Calculated properties

Q: What does rev-vdW-DF2 give for CpH(ads) on Ir(100)?
A: The minimum adsorbate–surface C–Ir distance is 2.14 Å and the longest intra-adsorbate C-C bond length is 1.53 Å.